DFT (r2SCAN) predicts that c-BP has an arithmetic mean of the Voigt and Reuss shear moduli of 175.4 GPa, a modulus of elasticity (Hill average) of 391.7 GPa, an elastic stiffness c11 of 363.6 GPa, an elastic stiffness c12 of 73.59 GPa, an elastic stiffness c44 of 199.2 GPa and a VRH Poisson's ratio of 0.117. Experimentally, it has a shear modulus of 136 GPa, a Young's modulus of 324 GPa, a C11 of 315 GPa (cubic, single crystal, 298 K), a C12 of 100 GPa (293 K), a C44 of 160 GPa (293 K) and a Poisson's ratio of 0.19. SevenNet-l3i5 (machine-learned potential) gives CdSnCl6 (R-3) an arithmetic mean of the Voigt and Reuss shear moduli of 11.99 GPa, a modulus of elasticity (Hill average) of 30.63 GPa, an elastic stiffness c11 of 36.59 GPa, an elastic stiffness c12 of 12.29 GPa, an elastic stiffness c13 of 16.64 GPa and an elastic stiffness c33 of 44.65 GPa.